[r2SCAN] Zn3S2Se (space group R3m, no. 160), (0001) biaxial strain, ε = +1.5%: energy relative to the unstrained structure = 4.028 meV/atom, direction-averaged in-plane stress σip (positive for tension) = 2.173 GPa
[PBEsol] MgZnO2 (space group P-4m2), +1% biaxial strain in the (001) plane: energy relative to the unstrained structure = 0.631 meV/atom, direction-averaged in-plane stress σip (positive for tension) = 0.904 GPa
[spline MEAM (force field)] omega-phase titanium, -1.2% uniaxial deformation along [1-100]: energy relative to the unstrained structure = 0.921 meV/atom, uniaxial stress (tension positive) = -1.460 GPa
[EAM (force field)] D022 TaNi3 (space group I4/mmm), -3.6% biaxial strain in the (001) plane: energy relative to the unstrained structure = 33.33 meV/atom, direction-averaged in-plane stress σip (positive for tension) = -12.89 GPa
[MACE-MPA-0 (machine-learned potential)] V2B3 (space group Cmcm, no. 63), (001) biaxial strain, ε = +1%: energy relative to the unstrained structure = 3.769 meV/atom, direction-averaged in-plane stress σip (positive for tension) = 7.063 GPa
[r2SCAN] Mg5S4Te (space group I-4m2), +2.25% biaxial strain in the (001) plane, other dimensions held: energy relative to the unstrained structure = 8.818 meV/atom, direction-averaged in-plane stress σip (positive for tension) = 2.439 GPa
[MS2] hexagonal Al4SiC4, +3% [1-100] uniaxial strain, lateral dimensions fixed: energy relative to the unstrained structure = 11.00 meV/atom, uniaxial stress (tension positive) = 10.36 GPa
[AM05] baddeleyite-type NbNO (space group P21/c), +1.5% biaxial strain in the (010) plane, other dimensions held: energy relative to the unstrained structure = 7.667 meV/atom, direction-averaged in-plane stress σip (positive for tension) = 8.059 GPa